Computed values

| compound | space group | system | functional | remark | result |
|---|---|---|---|---|---|
| Mo₂C (dimolybdenum carbide) | Pbcn, No. 60 | vacancy-mediated Mn diffusion, Mo-site substitution plus Mo vacancy, a < c < b cell convention | RPBE on r2SCAN geometries | - | μ(Mn) in the lowest-energy state 2.57 Bohr magnetons |
| cubic zinc telluride | - | As-for-Te substitution, net charge -1 e | PBEsol | - | distance between As and its 4 nearest Zn neighbours 2.40 Å; As–Zn bond-stretching stiffness for each of the 4 Zn atoms closest to As 5.9 eV/Å² |
| individual S atom on the (100) surface of Cu | - | - | r2SCAN+rVV10 | - | shortest adatom–Cu bond length at the global-minimum site 2.26 Å; height above the topmost atom of the clean surface at the most stable adsorption site 1.41 Å; q_Bader at the most stable adsorption site -0.71 e; size of the adatom's Hirshfeld spin moment at its lowest-energy binding site 0.00 Bohr magnetons |
| reconstructed bare β-Si₃N₄(0001) | - | one impact of a neutral 25 eV Ar atom, perpendicular impact 0.1 Å from the topmost atom (N), trajectory 0.10 Å from N at the top and 1.47 Å from Si at −0.6 Å relative to the top, substrate T = 0 K, depth referenced to the highest host atom, negative values above it | r2SCAN molecular dynamics | one trajectory, not a mean | projectile depth at 57.2 fs -0.27 Å; projectile depth at 97.9 fs -0.08 Å; projectile depth at 165 fs -0.70 Å; projectile depth at 215.3 fs -1.49 Å; projectile depth at 265.8 fs -2.33 Å; projectile depth at 317.6 fs -3.21 Å |
| monoclinic hafnium oxide | - | complex of an Al-for-Hf substitution and an Y-for-Hf substitution, charge -1, spin 1/2, about C1 symmetry, nucleus: O with 1 Al at 1.88 Å, 1 Hf at 2.14 Å and 1 Y at 2.53 Å, with the most spin | r2SCAN on HSE06 geometries | this charge is never the stable one; in a test radical the isotropic part was over 25% off the all-electron value | isotropic hyperfine parameter a for ¹⁷O -82.8 MHz; A_dip(¹⁷O) (A∥ = A_iso + 2A_dip) -80.6 MHz |
| aqueous cleavage of the Si-O bond of Si(OH)3-OB(OH)3⁻ (a cluster model of borosilicate glass) by two HF | - | 3 more waters included explicitly, 1 mol dm⁻³ etchant with its components already associated, proceeds associatively | PBE0-D3(BJ)/SMD//B3LYP-D4 | this method missed its lab check | Gibbs free energy of the reactant complex relative to the separated reactants at 25 °C -16.5 kJ/mol; Gibbs free energy of the first transition state (Si-F bond formation) relative to the separated reactants at 25 °C 32.8 kJ/mol; Gibbs free energy at 25 °C of adduct intermediate Int1 referenced to the infinitely separated reactants 26.5 kJ/mol; ΔG of TS2 vs. separated reactants (H transfer, 25 °C) 51.7 kJ/mol; Gibbs free energy of the second intermediate (adduct) relative to the separated reactants at 25 °C 3.0 kJ/mol; G_rel of the 3rd TS (Si-O bond-breaking step, T = 25 °C, zero at isolated reactants) 12.8 kJ/mol |
| amorphous In-Ga-Zn-O (In:Ga:Zn = 1:4:1) | - | Ga atom (bonded to 5 O; 3.28 Å from the defect) at an O vacancy holding one H (charge -1; as H on metal; the missing O was bonded to 1 In, 2 Ga and 1 Zn; nearest metals Ga at 1.7 Å, Zn at 2.1 Å, In at 2.3 Å, Ga at 2.6 Å and Ga at 3.4 Å) | r2SCAN | such values missed their lab check; a learned potential made the glass; metals trap two of the electrons, and in HSE06 such forms are almost never as stable as charge +1; includes a lasting rearrangement of the glass | ⁷¹Ga quadrupole coupling constant (C_Q) 16.2 MHz; EFG asymmetry parameter η 0.23 |
| amorphous In-Ga oxide (In:Ga = 1:2) | - | O atom (bonded to 1 In and 2 Ga; 2.84 Å from the defect) at an O vacancy (charge +2; the missing O was bonded to 3 Ga; nearest metals Ga at 1.9 Å, Ga at 2.2 Å, Ga at 2.6 Å, In at 2.8 Å and Ga at 3.1 Å) | LAK on r2SCAN geometries | such values missed their lab check; a learned potential made the glass; includes a lasting rearrangement of the glass; the sign means little, as η is near 1 | electric quadrupole coupling constant C_Q of the O-17 nucleus 4.84 MHz |
| intermediate complex in the ligand exchange HfH(CH₃O)₃ + BH₃ → HfH₂(CH₃O)₂ + BH₂OCH₃ in the gas phase | - | spin singlet, original and newly formed bonds coexisting | ωB97X-D3(BJ) | - | entropy relative to the separated reactants at 298 K and 1 bar -154.2 J/(mol K); Hf–B bond length (additional bond between the reactants) 2.68 Å; Hf-B Mayer bond order (extra bond between the reactants) 0.14; Hirshfeld group charge Q of the atoms originating from the first reactant 0.24 e |
| c-boron nitride | - | complex of a Zr-for-B substitution and a B-site vacancy, most stable configuration on the diffusion path | r2SCAN | not checked against measurements | minimum eigenvalue of the elastic dipole tensor P(q = -2), electron chemical potential at the VBM (positive for a defect that expands the host) 15.6 eV; middle principal elastic dipole moment at charge -2, Fermi level at VBM (sign convention: positive expands the crystal) 47.5 eV; elastic dipole tensor, max. principal value (q = -2, E_F at VBM, > 0 for expansion) 60.0 eV |
| Si/Ti-terminated Ti₅Si₃(0001) with adsorbed SiH₃OCH(CH₃)₂ | - | - | rev-vdW-DF2 | this method missed its lab check on binding energies; the program warned about an electronic state | harmonic ΔG_ads at 200 °C, 10 Pa -1.53 eV; harmonic ΔG_ads at 300 °C, 10 Pa -1.23 eV; harmonic ΔG_ads at 400 °C, 10 Pa -0.93 eV |
| α-quartz SiO₂(10-10) with a vicinal silanol density of 7.6 nm⁻² | - | etch step (*O)2Si(OH)2 + H2O(g) + H2O(g) → (*O)Si(OH)3 + *OH + H2O(g) (H2O breaking the Si-O back bond, with a second H2O as the proton's relay; once the site has reacted with 1 H2O), 1.31 nm² surface cell | RPBE//r2SCAN+rVV10 | not checked against measurements; a better way to the gas may need less | desorption energy of the gas-phase product 0.02 eV |
| decomposition of surface-bound SiH₃Br to surface-bound SiH₃ and Br on Si-terminated ZrSi₂(021) (c < a < b) | - | - | rev-vdW-DF2 | not checked against measurements | surface reaction energy ΔE, each adsorbate in its own cell -1.67 eV |
| 0.25 ML O(fcc)/Ir(111)-(2×2) | - | C atom (in C7H9; bonded to H and 2 C; C-C 1.39 to 1.44 Å) of the adsorbed product of the step Ru(EtCp)2 → Ru(EtCp)* + EtCp*, at a coverage of 0.98/nm² | PBEsol ΔSCF on r2SCAN+rVV10 geometries | its lab check passed, but had no case like this; the product may have lower forms | C 1s BE (vs. E_F, one-point calibration to experiment) 283.50 eV |
| reaction Cu(acac)2* + H* → Cu(acac)* + Hacac* on Al-terminated θ-CuAl2(001) | - | Hacac: acetylacetone (enol), acac: acetylacetonate | r2SCAN+rVV10//rev-vdW-DF2 | the same calculation in rev-vdW-DF2 missed its lab check; the surface itself rearranges | barrier height from the separately adsorbed reactants 2.23 eV |
| silicon-I | - | complex of substitutional Zn and a Cu interstitial, total magnetic moment 1 μB for q = 0 and 0 μB for q = -1 | DD-r2SCAN | such values missed their lab check | FWHM at 0 K of the luminescence from electron capture by a centre of charge 0 0.11 eV |